Q: What does optB88-vdW//rev-vdW-DF2 give for ScI adsorbed on the Al/Sc termination of Al₃Sc(111) (remark: the same calculation in rev-vdW-DF2 missed its lab check)?
A: The formation energy with Sc(s), HI(g) and H₂(g) as reference states is -2.40 eV.

Q: What does r²SCAN give for O interstitial in 3:1:2 (In:Ga:Zn) amorphous In-Ga-Zn oxide (at a site where it rests at charge 0 as a peroxide ion, with O bonded to Ga at 1.95 Å, Zn at 2.38 Å, and O bonded to Zn at 1.98 Å, In at 2.40 Å, In at 2.50 Å, Fermi level at the conduction band minimum, against ½O2) (remark: a learned potential made the glass; not checked against measurements, and a related check on crystals missed; one site in one model; includes a lasting rearrangement of the glass)?
A: The formation energy of the defect in the -2 charge state is -0.80 eV.

Q: What does RPBE//rev-vdW-DF2 give for atomic H adsorbed on Ni/Si-terminated NiSi(111) precovered with 1.9 acac per nm² (1.54 nm² cell, acac: acetylacetonate) (remark: the same calculation in rev-vdW-DF2 missed its lab check on clean surfaces)?
A: The formation energy with H₂(g) as the reference state is -0.50 eV.

Q: What does optB88-vdW//rev-vdW-DF2 give for atomic O adsorbed on Si-terminated C54-TiSi2(111) (remark: the same calculation in rev-vdW-DF2 missed its lab check)?
A: The E_f (vs. H₂O(g), H₂(g)) is -1.21 eV.

Q: What does r²SCAN+rVV10//rev-vdW-DF2 give for Pt(MeCp)(CH3)2 adsorbed on Si-terminated PtSi(011) (axes b < a < c) (remark: the same calculation in rev-vdW-DF2 missed its lab check)?
A: The formation energy with Pt(s), CH₄(g) and H₂(g) as reference states is 7.02 eV.

Task: estimate the HISS result for a-Ga-Zn-O (Ga:Zn = 1:1) containing an O_i defect (at a site where it rests at charge 0 as a peroxide ion, with O bonded to Zn at 1.99 Å, Ga at 2.01 Å, and O bonded to Ga at 1.89 Å, Fermi level at the conduction band minimum, against ½O2) (remark: a learned potential made the glass; not checked against measurements, and a related check on crystals missed; one site in one model; includes a lasting rearrangement of the glass).
Answer: formation energy of the defect in the -2 charge state -2.36 eV

Q: What does DD-PBE0 give for O interstitial in amorphous InGaZnO₄ (site forming a peroxide O–O dimer in charge state 0, first O bound to In (2.16, 2.40 Å), second to Ga (1.86 Å) and In (2.24 Å), Fermi energy at the conduction band edge, with respect to ½O₂) (remark: a learned potential made the glass; not checked against measurements, and a related check on crystals missed; a single hole may be bound too weakly; one site in one model)?
A: The formation energy of the defect in the -1 charge state is -0.30 eV.

Q: What does RPBE//rev-vdW-DF2 give for the CH₃C(CH₂)(CH₃)N adsorbate on an ε-TaN(10-11) slab with N termination (remark: the same calculation in rev-vdW-DF2 missed its lab check)?
A: The formation energy relative to CH₄(g), NH₃(g) and H₂(g) is 2.92 eV.

Q: What does HSE06 give for fluorine substituting for oxygen in amorphous indium gallium zinc oxide (In:Ga:Zn = 3:2:1) (O position with first-shell Ga at 1.98, 2.11 Å and In at 2.12, 2.19 Å in the undefected host, EF at the CB minimum, (1/2)F₂ and (1/2)O₂ as energy references) (remark: a learned potential made the glass; not checked against measurements; one site in one model)?
A: The formation energy of the defect in the +1 charge state is -0.88 eV.

Task: estimate the RPBE//rev-vdW-DF2 result for CH₃C(CH₂)N(ads) on Mo(111) (remark: the same calculation in rev-vdW-DF2 missed its lab check).
Answer: formation energy relative to CH₄(g), NH₃(g) and H₂(g) 2.83 eV

Q: What does optB88-vdW//rev-vdW-DF2 give for Rh(cod) adsorbed on Rh(111) precovered with 4.0 N per nm² (1.01 nm² cell, cod: 1,5-cyclooctadiene) (remark: the same calculation in rev-vdW-DF2 missed its lab check on clean surfaces)?
A: The formation energy with Rh(s), CH₄(g) and H₂(g) as reference states is 6.32 eV and the E_ads − E_ads(clean surface), positive if weaker is -0.30 eV.

Task: estimate the RPBE//rev-vdW-DF2 result for a single H atom bound to the Si-terminated tetragonal MoSi₂(112) slab already carrying 9.7 N adatoms per nm² (slab area 1.24 × 10⁻¹⁴ cm² per cell) (remark: the same calculation in rev-vdW-DF2 missed its lab check on clean surfaces; the surface itself rearranges; the layer rearranges into a lower form than its reference; may include a further rebuilding of the surface).
Answer: formation energy with H₂(g) as the reference state -0.53 eV and E_ads − E_ads(clean surface), positive if weaker -0.05 eV